| compound | symmetry | case | functional | remark | CBM depth below vacuum [eV] |
|---|---|---|---|---|---|
| ordered GaTe0.25Se0.25S0.5 | No. 6 | freestanding sheet, 2L | r²SCAN+D3(BJ)-ATM | doubtful | 3.65 |
| TiTl2LiCl6 | No. 164 | (10-10) slab, t_film = 11.9 Å | MS-PBEl | - | 3.60 |
| Sn2Pb3STe4 | No. 160 | (11-20) slab, t_film = 4.4 Å | DFT (LDA) | - | 3.70 |
| ordered Rb0.5K0.5SbS2 | No. 5 | (100) slab, t_film = 15.2 Å | DFT-PBEsol | - | 2.85 |
| Al2S3 (aluminum sulfide) | No. 12 | (100) slab, t_film = 14.9 Å | TM | - | 4.35 |
| Rb2HOBr | No. 11 | (010) slab, t_film = 8.8 Å | HISS | - | 1.12 |
| GaAl2P2Sb | I-4m2 | (100) surface, 8.0 Å film | DFT-PBEsol | - | 4.32 |
| ordered AlP0.4As0.2Sb0.4 | No. 44 | (100) slab, t_film = 8.2 Å | MS2 | - | 4.14 |
| V2InYO8 | No. 119 | (100) slab, t_film = 3.5 Å | DFT-PBEsol | - | 5.08 |
| Pb3SnSe2Te2 | Cm | (010) surface, 4.4 Å film | HISS | - | 3.35 |
| AlPSe3 | No. 146 | freestanding sheet, 4L | vdW-DF3-opt2 | doubtful | 4.19 |
| Ba2CN2Br2 | No. 12 | (010) slab, t_film = 11.5 Å | DFT (LDA) | - | 1.98 |
| orthorhombic barium vanadium sulfide | - | (010) slab, t_film = 11.4 Å | DFT (r2SCAN) | doubtful: this method may have relaxed the cell to another structure than the given one | 3.25 |
| CaPS3 | No. 148 | freestanding sheet, 2L | HSE06+D3 | - | 3.56 |
| TiWO4 | No. 18 | (100) slab, t_film = 9.3 Å | hybrid DFT (HSE06) | doubtful: this k-mesh is coarse for a metal | 5.15 |
| RaAg2SnS4 | I222 | (010) surface, 14.5 Å film | hybrid DFT (HSE06) | - | 3.92 |
| B4P3As | P3m1 | (11-20) surface, 6.5 Å film | DFT (r2SCAN) | - | 4.27 |
| Ga2I3 | No. 14 | (100) slab, t_film = 12.8 Å | hybrid DFT (HSE06) | - | 3.16 |
| Si3Ge2Sn | No. 119 | (100) slab, 4.0 Å film with H-terminated surfaces | hybrid DFT (HSE06) | - | 2.95 |
| BiOsSe | No. 14 | (010) slab, t_film = 12.8 Å | DFT (r2SCAN) | - | 4.42 |
| GeS | - | neutral S vacancy in a sheet, 32-atom cell | hybrid DFT (HSE06) | doubtful | 4.36 |
| MnSnS4 | P2/m | sheet, 1 layer | rVV10+SOC | - | 6.37 |
| ordered LiBa0.5Sr0.5Bi | No. 164 | (11-20) slab, t_film = 4.9 Å | hybrid DFT (HSE06) | - | 2.39 |
| RbKBrI | P4/mmm | (110) surface, 3.5 Å film | HSE06+D3(BJ) | - | 1.43 |